{"formula": "O-vacancy defect near the interface between Al2O3 and Al0.25Ga0.75N(0001)", "case": "2.7 Å into the amorphous Al2O3 from interface 1, the Ga face, (0001), of Al0.25Ga0.75N against Al2O3, at a site bonded to 4 Al", "xc": "TASK", "remark": "one site in one model; includes a wider rearrangement of the stack; not converged with the cell's size; a lower structure may be missing; the same calculation in HSE06 missed its lab check", "+2/0 CTL relative to the Al0.25Ga0.75N VBM [eV]": 3.29}
{"formula": "near-interface N dangling bond with two Si back bonds for Si3N4 on polar-oriented Al0.25Ga0.75N", "case": "3.3 Å into the amorphous Si3N4 from interface 1, the metal face, (0001), of Al0.25Ga0.75N against Si3N4", "xc": "TASK", "remark": "one site in one model; one charge is only metastable; the glass itself may hold the carrier; the same calculation in HSE06 missed its lab check", "+1/0 CTL relative to the Al0.25Ga0.75N VBM [eV]": -0.43}